DFT results

When tetragonal B7N5P2 (I-4m2) (at a pressure of 10 GPa) is calculated with vdW-DF-cx, the computed direct band gap is 1.071 eV.